DFT results

## pristine β-Ga₂O₃(010), surface Ga atom (bonded to 3 O, and to F of the adsorbate; 0.1 Å below the adsorbate-free surface's top heavy atom) beside reacted hexafluorobutadiene (split into F (on Ga) and C4F5 (on Ga and O)), 0.73 nm⁻² coverage
r2SCAN on r2SCAN+rVV10 geometries results
remark: the surface is metastable, as it has a lower form; other products may be lower
Bader charge of Ga (ground state): 1.94 e
Bader charge of Ga (with the core hole, counting its charge): 2.35 e